Calculated properties

Task: estimate the r2SCAN+rVV10 result for the lithium hexafluorozirconate (10-10)/silica(100) (P41212) interface.
Answer: shortest distance across 1.67 Å